rev-vdW-DF2 run on adsorbed (CH3)2NNH2 on Mo(110) with preadsorbed Cl at 8.0 atoms/nm², periodic surface cell of 1.12 square nanometres (remark: the layer rearranges into a higher form than its reference, and a lower one may exist) finished: net Bader charge of the adsorbate = 0.10 e, adsorbate-induced work function change = -0.55 eV, upper end of the adsorbate's harmonic vibrational spectrum = 3285 cm⁻¹
r2SCAN+rVV10 run on octafluorocyclobutane adsorbed on fluorinated rutile SnO2(110), with 4.7 terminal F and 4.7 bridging F per nm², molecular adsorption, coverage 0.78 nm⁻² finished: net Bader charge of the adsorbate = -0.01 e, adsorption-induced vacuum level shift = -0.20 eV
rev-vdW-DF2 run on adsorbed Cl atom on the Si-terminated NbSi2(10-12) surface precovered with 3.9 SiCl/nm², periodic surface cell of 1.53 square nanometres finished: net Bader charge of the adsorbate = -0.68 e, adsorbate-induced work function change = -0.03 eV, upper end of the adsorbate's harmonic vibrational spectrum = 271 cm⁻¹
r2SCAN+rVV10 run on WCl5 adsorbed on a free monolayer of WS2, coverage 0.72 per nm², intact finished: net Bader charge of the adsorbate = -0.02 e, adsorption-induced vacuum level shift = -0.11 eV, absolute value of the Hirshfeld magnetic moment on the adsorbate = 1.00 μB
r2SCAN+rVV10 run on CH4 adsorbed on amorphous Ta2O5 with 4.7 OH per nm², coverage 0.79 per nm², intact (remark: one small patch, and a learned potential made the glass; the surface is metastable, as it has a lower form) finished: net Bader charge of the adsorbate = 0.00 e, adsorption-induced vacuum level shift = -0.01 eV
rev-vdW-DF2 run on SiHI2 adsorbed on the Ru/Si-terminated (110) facet of RuSi with CsCl-type structure at an F precoverage of 14.4 per nm², periodic surface cell of 0.97 square nanometres (remark: the surface itself rearranges; the layer rearranges into a lower form than its reference; an adsorbed state may be short-lived; the layer has a lower arrangement that the search missed; the search may have missed a lower arrangement of the layer; may include a further rebuilding of the surface; the layer is metastable) finished: net Bader charge of the adsorbate = 0.47 e, adsorbate-induced work function change = -1.00 eV, upper end of the adsorbate's harmonic vibrational spectrum = 2233 cm⁻¹
r2SCAN+rVV10 run on HCOOH on a fluorinated bixbyite Y2O3(111) slab with 3.1 F in bridging sites per nm², molecular adsorption, coverage 0.52 nm⁻² (remark: at best metastable, as a reacted form is lower in r2SCAN+rVV10) finished: net Bader charge of the adsorbate = -0.26 e, adsorption-induced vacuum level shift = 0.19 eV
rev-vdW-DF2 run on TiI adsorbed on the Al(CH3)-precovered Al-terminated Al3Ti(110) surface (5.7 Al(CH3)/nm²), periodic surface cell of 1.4 square nanometres (remark: the layer rearranges into a lower form than its reference; the search may have missed a lower arrangement of the layer) finished: net Bader charge of the adsorbate = 0.24 e, adsorbate-induced work function change = -0.03 eV, upper end of the adsorbate's harmonic vibrational spectrum = 221 cm⁻¹
r2SCAN+rVV10 run on Cl2 adsorption on Si0.5Ge0.5(100), each dimer OH-terminated at Si and H-terminated at Ge, in an alternating (zigzag) arrangement along the row, molecular adsorption, coverage 0.82 nm⁻² (remark: one random arrangement of the alloy; at best metastable, as a reacted form is lower in r2SCAN+rVV10) finished: net Bader charge of the adsorbate = -0.08 e, adsorption-induced vacuum level shift = 0.15 eV
rev-vdW-DF2 run on RuCp2 adsorbed on Ru(0001) precovered with 10.1 O per nm², periodic surface cell of 1.59 square nanometres finished: net Bader charge of the adsorbate = 0.35 e
r2SCAN+rVV10 run on CH4 adsorbed on GaN(0001), with three Cl for every four top Ga atoms, coverage 0.95 per nm², intact (remark: the slab has an unscreened polarization field) finished: net Bader charge of the adsorbate = 0.00 e, adsorption-induced vacuum level shift = -0.02 eV
rev-vdW-DF2 run on Al(N(CH3)2)2 adsorbed on Al-terminated D023-ZrAl3(110) finished: net Bader charge of the adsorbate = -0.74 e, adsorption-induced work function shift Δφ for a surface area of 1.47 nm² per adsorbate = -0.81 eV, upper end of the adsorbate's harmonic vibrational spectrum = 2981 cm⁻¹